{"compound": "MgScCu4", "space_group": "F-43m", "system": "neutral Sc-on-Mg antisite defect, 48-atom cell", "method": "GGA-PBEsol", "density of states within about 0.4 eV of the Fermi level [states/eV per atom]": 0.562}